{"compound": "unsupported (111) nanosheet comprising 5 cationic layers of orthorhombic Pca21-Hf0.5Zr0.5O2", "system": "polar axis c, Hf and Zr in alternate planes, with 1 × (F⁻ added on the positive face and O replaced by F on the negative face) per 45 Å² cell", "method": "r2SCAN+rVV10", "remark": "not checked against measurements", "effective coordination number in cation layer 1 (counted from the polarization's positive face)": 5.8, "effective coordination number in cation layer 2 (counted from the polarization's positive face)": 6.7, "effective coordination number in cation layer 3 (counted from the polarization's positive face)": 6.8, "effective coordination number in cation layer 4 (counted from the polarization's positive face)": 6.8, "effective coordination number in cation layer 5 (counted from the polarization's positive face)": 5.9}
{"compound": "isolated slab with 8 metal-atom layers built from bulk P21/c ZrO2 in the (-101) orientation", "system": "with 1 × (O replaced by NH) on each face per 35 Å² cell", "method": "r2SCAN+rVV10", "remark": "not checked against measurements", "effective coordination number in cation layer 1 (counted from the surface, mean of both faces)": 5.1, "effective coordination number in cation layer 2 (counted from the surface, mean of both faces)": 6.8, "effective coordination number in cation layer 3 (counted from the surface, mean of both faces)": 6.7, "effective coordination number in cation layer 4 (counted from the surface, mean of both faces)": 6.8}